First-principles data

Calculations on the recoil ejection of H from the surface of Si0.5Ge0.5(100)-(2×1), with one H on each dimer atom, then modified (added HCl: 4.9 per nm²) (kick along the outward normal to the H atom, which has 1 H-Ge bond to the surface and lies 1.98 Å below the highest atom, 1.22 nm² cell at 0 K, one trajectory after a recoil of 3.443 eV) with r2SCAN molecular dynamics yield a greatest force pulling the H back of 2.87 eV/Å, a rise of the H at the greatest force of 0.53 Å, an angle of its flight from the normal (as the H comes clear) of 18 degrees, a kinetic energy of its lateral motion (as the H comes clear) of 0.02 eV, a kinetic energy of the slab (as the H comes clear) of 0.03 eV and a largest displacement in the slab (as the H comes clear) of 0.24 Å.
Calculations on the recoil ejection of H from the surface of Si(100)-(2×1), with one H on each dimer atom, then modified (added HF: 2.5 per nm²) (kick along the outward normal to the H atom, which has 1 H-Si bond to the surface and lies 0.31 Å below the highest atom, 1.18 nm² cell at 0 K, one trajectory after a recoil of 3.707 eV) with r2SCAN molecular dynamics yield a greatest force pulling the H back of 2.97 eV/Å, a rise of the H at the greatest force of 0.53 Å, an angle of its flight from the normal (as the H comes clear) of 25 degrees, a kinetic energy of its lateral motion (as the H comes clear) of 0.04 eV, a kinetic energy of the slab (as the H comes clear) of 0.03 eV and a largest displacement in the slab (as the H comes clear) of 0.07 Å.